According to DFT (LDA), Al3O4(OH) (space group Cc) (compare: mixture) has a V0 (LDA) of 7.79 Å³ per atom and an energy of formation ΔEf (DFT-LDA) of -3.057 eV atom⁻¹.

At the r2SCAN+U level, SrNiO3 (space group No. 62) shows a density of 5.36 g/cm3 and an energy above the lowest-energy combination of other phases of -48 meV atom⁻¹.